First-principles data

cubic MgO (No. 225), oxygen–magnesium divacancy (V_{O}–V_{Mg}), charge -1, spin 1/2, about C4v symmetry, nucleus: O with 6 Mg at 2.09 to 2.14 Å, 2.09 Å from the atom with the most spin, mean of 4 alike
functional: PBEsol on HSE06 geometries
isotropic ¹⁷O HFCC: -22.6 MHz
¹⁷O anisotropic HFCC A_aniso (A∥ = A_iso + 2A_aniso): -3.38 MHz
¹⁷O C_Q: -0.48 MHz
spin-up minus spin-down electron count in the atom's Voronoi cell: 0.025 electrons

sinoite (N2OSi2), silicon–oxygen divacancy (V_{Si}–V_{O}), charge -3, spin 1/2, about C1 symmetry, nucleus: O with 2 Si at 1.63 Å, 4.28 Å from the atom with the most spin
functional: DD-PBE0 on HSE06 geometries
isotropic ¹⁷O HFCC: -3.80 MHz
¹⁷O anisotropic HFCC A_aniso (A∥ = A_iso + 2A_aniso): -0.71 MHz
¹⁷O C_Q: -5.55 MHz
spin-up minus spin-down electron count in the atom's Voronoi cell: 0.005 electrons

monoclinic HfO2 (P21/c), S on O's site, charge +1, spin 1/2, on the O site with 3 Hf at a mean 2.08 Å, about C1 symmetry, nucleus: O with 3 Hf at 2.06 to 2.15 Å, 3.0 Å from the atom with the most spin
functional: DD-PBE0 on HSE06 geometries
remark: this charge is never the stable one
isotropic ¹⁷O HFCC: -6.66 MHz
¹⁷O anisotropic HFCC A_aniso (A∥ = A_iso + 2A_aniso): -4.14 MHz
¹⁷O C_Q: 1.87 MHz
spin-up minus spin-down electron count in the atom's Voronoi cell: 0.028 electrons

θ-Al2O3, Al vacancy (V_{Al}), charge +2, spin 3/2, on the Al site with 4 O at a mean 1.77 Å, about C1 symmetry, nucleus: O with 3 Al at 1.76 to 1.84 Å, 7.68 Å from the atom with the most spin
functional: r2SCAN on HSE06 geometries
remark: a lower, rearranged state exists; the state is in doubt; the ground state is unsure; in a test radical the isotropic part was over 25% off the all-electron value
isotropic ¹⁷O HFCC: -3.22 MHz
¹⁷O anisotropic HFCC A_aniso (A∥ = A_iso + 2A_aniso): -2.33 MHz

HfZrO4 (Pc), F on O's site next to interstitial H, polar orthorhombic phase, Hf and Zr in alternate (001) planes, charge -1, spin 1/2, on the O site with 1 Hf and 2 Zr at a mean 2.11 Å, about C1 symmetry, nucleus: O with 2 Hf at 2.04 to 2.08 Å, 1 Zr at 2.17 Å and 1 H at 2.32 Å, 3.38 Å from the atom with the most spin
functional: DD-PBE0 on HSE06 geometries
remark: this charge is never the stable one
isotropic ¹⁷O HFCC: -12.4 MHz
¹⁷O anisotropic HFCC A_aniso (A∥ = A_iso + 2A_aniso): -4.85 MHz
¹⁷O C_Q: 1.94 MHz
spin-up minus spin-down electron count in the atom's Voronoi cell: 0.049 electrons

zincite (OZn), N-for-O substitution (N_{O}), charge +1, spin 1, about C1 symmetry, nucleus: O with 4 Zn at 1.96 to 1.98 Å, 3.14 Å from the atom with the most spin
functional: DD-PBE0 on HSE06 geometries
remark: this charge is never the stable one
isotropic ¹⁷O HFCC: -2.52 MHz
¹⁷O anisotropic HFCC A_aniso (A∥ = A_iso + 2A_aniso): -3.13 MHz
¹⁷O C_Q: -0.51 MHz
spin-up minus spin-down electron count in the atom's Voronoi cell: 0.032 electrons

alpha-quartz SiO2 (P3221), vacancy of Si next to interstitial H, charge 0, spin 1/2, about C1 symmetry, nucleus: O with 1 O at 1.33 Å and 1 Si at 1.71 Å, part of the defect, 1.33 Å from the atom with the most spin
functional: PBEsol on HSE06 geometries
isotropic ¹⁷O HFCC: -10.8 MHz
¹⁷O anisotropic HFCC A_aniso (A∥ = A_iso + 2A_aniso): -52.7 MHz
¹⁷O C_Q: -11.7 MHz
spin-up minus spin-down electron count in the atom's Voronoi cell: 0.297 electrons

monoclinic Ga2O3, O vacancy (V_{O}), charge +1, spin 1/2, on the O site with 3 Ga at a mean 1.91 Å, about Cs symmetry, nucleus: O with 4 Ga at 1.87 to 2.07 Å, 1.87 Å from the atom with the most spin
functional: r2SCAN on HSE06 geometries
remark: this charge is never the stable one; in a test radical the isotropic part was over 25% off the all-electron value
isotropic ¹⁷O HFCC: -32.3 MHz
¹⁷O anisotropic HFCC A_aniso (A∥ = A_iso + 2A_aniso): -6.04 MHz